180° ferroelectric domain wall lying in the (21-30) plane of wurtzite Ga₀.₈₇₀Sc₀.₁₃₀N, array of kinks spaced 2.5 cells apart on an IDB*, wall moves as the kinks move, one random distribution of the atoms over 216 sites by r2SCAN on r2SCAN+rVV10 geometries (remark: not checked against measurements) => wall energy 295 mJ/m²